Calculated properties

DLPNO-CCSD(T)/CBS//B3LYP-D4 plus ωB97M-V/SMD solvation gives the aqueous reaction of HCl with TiF3-NH2 (a model cluster for the oxidised surface of titanium nitride) that breaks the Ti–N bond (via initial addition of the incoming ligand to the metal, 1 M etchant as a preformed complex, 3 added explicit waters) (remark: this method missed its lab check; the change with temperature is unreliable; the metal has fewer neighbors than in many solids, so may react far more easily than its film; the metal may hold too few waters; ωB97M-V's barriers on metals are below measured ones) a log10 of the Eyring rate per bond in s⁻¹ (80 °C, 1 mol/L of preassociated etchant) of 3.1.

RPBE on r2SCAN geometries predicts that vacancy-mediated Sb diffusion in cubic W (Im-3m, #229) (substitutional on the W site, paired with V_W) (remark: the same calculation in r2SCAN missed its lab check on differences between solutes) has an activation energy of diffusion with equilibrium vacancies of 4.55 eV and an activation energy of diffusion at a fixed vacancy concentration of 1.31 eV.

r²SCAN predicts that dissolved K in NiSi (Pnma) (rich limits set by the pure elements or spontaneous vacancies, ignoring other compounds) (remark: this method missed its lab check; this route is in doubt) has an equilibrium activation energy of diffusion by Si vacancies, from its most stable site (Ni-rich) of 0.88 eV and an equilibrium activation energy of diffusion by Si vacancies, from its most stable site (Si-rich) of 1.83 eV.

HSE06 on r2SCAN geometries gives an O atom (bonded to 1 Ga and 3 Zn; 3.36 Å from the defect) (the lower in coupling of 2 such) at an O vacancy (charge +2; the missing O was bonded to 2 Ga and 1 Zn; nearest metals Ga at 1.9 Å, Zn at 2.2 Å, Zn at 3.3 Å, Zn at 3.5 Å and Zn at 3.5 Å) in amorphous gallium zinc oxide with an atomic Ga:Zn ratio of 1:5 (remark: such values missed their lab check; a learned potential made the glass; includes a lasting rearrangement of the glass) a quadrupole coupling C_Q of ¹⁷O of -3.79 MHz.

r2SCAN ΔSCF on r2SCAN+rVV10 geometries predicts that a C atom (bonded to 3 H and Al; C-Al 1.94 Å) of intact adsorbed AlHMe2 on pristine Ir(111) (adsorption density 0.98 nm⁻²) (remark: not checked against measurements; at best metastable, as a reacted form is lower) has a core-level C 1s binding-energy shift (relative to C bonded to 3 H and Al in gaseous AlHMe2, after adding the adsorbate-free surface's work function) of -0.86 eV, an initial-state part of the C 1s shift (relative to C bonded to 3 H and Al in gaseous AlHMe2, after adding the adsorbate-free surface's work function) of 0.94 eV and a final-state (screening) part of the C 1s shift (relative to C bonded to 3 H and Al in gaseous AlHMe2, after adding the adsorbate-free surface's work function) of -1.80 eV.

rev-vdW-DF2//r2SCAN+rVV10 predicts that the etch step (*Si)SiCl3 + H2O(g) → *SiH + SiCl3(OH)(g) (H2O breaking the last Si-Si back bond; once the site has reacted with 2 Cl2) on (2×1)-reconstructed Si(100) surface with each dimer atom capped by a single Cl (1.18 nm² slab model) (remark: r2SCAN+rVV10 missed its lab check on barriers; includes the strain of a crowded layer; the saddle covers only part of the step; the saddle may be that of another motion) has an activation barrier (from the adsorbed state) of 0.52 eV, a transition-state energy (relative to the separated reactants) of 0.36 eV and an overall barrier (largest rise from any state to a later one, desorption included) of 0.52 eV.

r²SCAN gives Cu hopping between interstitial positions in argutite (GeO2) (path: the lowest for long-range travel along one line, charge +1) (remark: a rival form or path lies close; not checked against measurements) a migration volume (positive if pressure raises the barrier) of 0.7 Å³, a slope of the migration barrier with tensile biaxial strain in the (001) plane of -37 meV/%, a slope of the migration barrier with tensile strain under uniaxial stress along [100] (minimum over orientations) of -52 meV/% and a slope of the migration barrier with tensile strain under uniaxial stress along [100] (maximum over orientations) of 33 meV/%.

r2SCAN+rVV10 on rev-vdW-DF2 geometries gives an ordered monolayer of the thiol C4H10S (R-SH → RS* + H*, R = butyl, H* on a surface anion) on pristine RuO2(110) (2.55 molecules/nm², 1 per cell) (remark: not checked against measurements; r2SCAN+rVV10's magnetism here may be an artefact) a work function of the uncoated surface of 5.60 eV.

DD-r2SCAN predicts that vanadium (V, which isn't a vacancy) on Si's site next to interstitial C in 4H-SiC (P63mc) (in its lowest form at each charge) (remark: the spin is unsure; not checked against measurements) has a relaxation volume (charge +1, Fermi level at the valence band top) of 12.6 Å³, a relaxation volume (charge +1, Fermi level at the conduction band bottom) of 13.1 Å³, a slope of the formation energy with tensile biaxial strain in the (001) plane (charge +1, Fermi level at the valence band top) of -314 meV/% and a slope of the formation energy with tensile strain under uniaxial stress along [100] (charge +1, Fermi level at the valence band top) of -125 meV/%.

transition-state theory with Eckart tunneling on r2SCAN-D4//ωB97X-D3(BJ) predicts that the gas-phase abstraction Ni(EtCp)2 + F → Ni(cyclo[C(CHCH3)CHCHCHCH])(EtCp) + HF (remark: not checked against measurements; in ωB97M-V at 300 °C it's limited by collisions, so only an upper bound; overstated, as the saddle lies below the reactants) has a log10 of the rate constant in cm³ molecule⁻¹ s⁻¹ (100 °C, high-pressure limit) of -9.3, a log10 of the rate constant in cm³ molecule⁻¹ s⁻¹ (200 °C, high-pressure limit) of -9.2, a log10 of the rate constant in cm³ molecule⁻¹ s⁻¹ (300 °C, high-pressure limit) of -9.2 and a log10 of the rate constant in cm³ molecule⁻¹ s⁻¹ (400 °C, high-pressure limit) of -9.2.

LAK ΔSCF on r2SCAN geometries gives an O atom (neighbours Ga at 1.90 Å (which has 4 O), Ga at 1.98 Å (4 O), Ga at 2.01 Å (4 O); 1.87 Å from the defect) at an O vacancy (charge +2; the missing O was bonded to 3 Ga; nearest metals Ga at 1.8 Å, Ga at 1.9 Å, Ga at 3.3 Å, Ga at 3.5 Å and Ga at 3.6 Å) in amorphous indium gallium oxide with an atomic In:Ga ratio of 1:5 (remark: not checked against measurements; a learned potential made the glass; includes a lasting rearrangement of the glass; without the cell's charged background, about 0.2 eV higher per unit of positive charge) a core-level O 1s binding-energy shift (relative to its element's mean in the defect-free film) of 0.91 eV.

r2SCAN on r2SCAN+rVV10 geometries gives an N atom (bonded to 2 C and Hf; one of 2 alike) of intact adsorbed HfCp(NMe2)3 on clean InP(110) surface (adsorption density 0.68 nm⁻²) a Bader charge of N (ground state) of -1.27 e, a Bader charge of N (with the core hole, counting its charge) of -1.20 e, an adsorbate's gain of Bader electrons with the core hole (which overstates the charge transfer) of 0.15 and a range of the initial-state N 1s shifts over the like atoms (highest less lowest) of 0.18 eV.

HSE06 predicts that Cd on Ga's site next to Fe on Ga's site in wurtzite GaN (P63mc) (charge -1, spin 5/2, about Cs symmetry, nucleus: Ga with 4 N at 1.94 to 1.95 Å, 3.17 Å from the atom with the most spin, mean of 2 alike, the lower in isotropic coupling's size of 2 such) (remark: the isotropic part lacks core polarization) has a principal ⁶⁹Ga hyperfine value (smallest in size) of 4.53 MHz, a principal ⁶⁹Ga hyperfine value (middle in size) of 5.30 MHz and a principal ⁶⁹Ga hyperfine value (largest in size) of 7.41 MHz.

r2SCAN+rVV10 gives orthorhombic P(010) surface (Cmce, #64) (black-phosphorus-type structure, axes a < c < b, 16.0 Å slab, relaxed in the 1×1 cell, cut between atomic planes 3.22 Å apart) (remark: may be a surface state) a depth of the highest filled level below the vacuum level of 4.66 eV.

r2SCAN with HSE06 band edges predicts that Re at the Li position (ReLi) in trigonal LiNbO3 (remark: spin-orbit coupling matters here, and is left out; less sure for a partly filled d or f shell; an unsure finite-size correction; the host's gap is unsure) has a transition level above valence band (+6/+5) of 2.04 eV and a transition level below conduction band (+6/+5) of 2.99 eV.

HISS predicts that V_O defect in amorphous Ga-Zn oxide, Ga/Zn = 1/1 (n = 32 electron-trap sites, E_F = E_CBM) (remark: a learned potential made the glass; not checked against measurements) has a share of sites whose stable charge is +2 of 12 %.